Calculated properties

When the complex formed by aluminum at the gallium position and lithium at the gallium position in gallium(III) nitride (in the q = -2 charge state) is calculated with r²SCAN, the N Bader charge (one atom, 1.1 Å from the defect center) is -1.88 e, the mean Bader charge per atom for 2 N atoms lying 2.5 Å from the defect center is -1.81 e, the mean Bader charge per atom for 2 N atoms lying 2.6 Å from the defect center is -1.65 e, the mean Bader charge per atom for 4 Ga atoms lying 2.7 Å from the defect center is 1.60 e, the N Bader charge (one atom, 3.3 Å from the defect center) is -1.80 e and the N Bader charge (one atom, 3.4 Å from the defect center) is -1.65 e.